LiBa3RuIrO9 (P63mc) / r2SCAN shifted to the HSE06 gap / calculated optical absorption onset relative to Eg: 0.14 eV / direct absorption edge (α = 10 μm⁻¹): 1.97 eV / theoretical maximum power conversion efficiency of a 0.5 μm thick solar cell from direct absorption: 22.9 %